Formula & Symmetry & Case & Theory & Remark & Result \\
\hline
Zr4WZn3 & P4/mmm & - & r2SCAN & - & electronic density of states near the Fermi level (within about 0.2 eV) 0.597 states/eV per atom \\
hexagonal InGaO3 & P63/mmc & B substituting for Ga, 1 in 6 & HSE06 & - & calculated electronic gap between occupied and empty levels 2.681 eV \\
cubic Ca-Cu-Ga compound Ca3Cu4Ga4 & I-43m & - & HISS & - & calculated Eg 0.00 eV \\
monoclinic Ag2CdGeSe3Te & Cm & - & PBEsol & - & formation energy from the elements -0.21 eV atom⁻¹ \\
hexagonal Sc4ZnC2Bi & P-6m2 & Hf_{Sc} (site 2 of 2), 1 out of 16 & HSE06 & - & electronic density of states near the Fermi level (within about 0.4 eV) 0.391 states/eV per atom \\
orthorhombic scandium aluminum oxide (Sc3AlO6) & Cmc2_1 & - & MACE-MPA-0 (machine-learned potential) & - & G_VRH 35.73 GPa; VRH Young's modulus 99.45 GPa; Poisson's ratio (Hill) 0.392 \\
Cu5AgAl9 & C2 & - & PET-OMAD-S (machine-learned potential) & - & formation energy from the elements -0.09 eV atom⁻¹ \\
GaGeSe & R-3m & - & rVV10 & - & elastic stiffness constant C44 11.40 GPa; Poisson's ratio (Hill) 0.264 \\
rhombohedral Ti3TaC2N2 & R-3m & neutral H_{i}, 32-atom host supercell & optB86b-vdW & - & electronic density of states near the Fermi level (within about 0.4 eV) 0.361 states/eV per atom \\
orthorhombic Ta-Ru-Cu compound Ta5Ru6Cu & Immm & - & PET-OMat-S (machine-learned potential) & - & bulk modulus B 238 GPa \\
orthorhombic cobalt nickel germanide (CoNiGe4) & Fmmm & - & PBEsol & - & lattice constant a 8.092 angstrom; b lattice parameter 8.101 angstrom; lattice parameter c 10.19 angstrom \\
2H-NbSe2 & P6_3/mmc & Hf_{Nb}, 1 out of 8 & LDA & doubtful: the cells may differ in a second way, such as a distortion that only some of them made, so their differences needn't come from the stated change & electronic density of states near the Fermi level (within about 0.4 eV) 0.662 states/eV per atom \\